Calculated properties

With PBEsol, we obtain for Si: silicon with 1 As and 1 B added, and 1 Si removed, in charge state +1, structure cd6ed4 an energy from the start of -0.37 eV.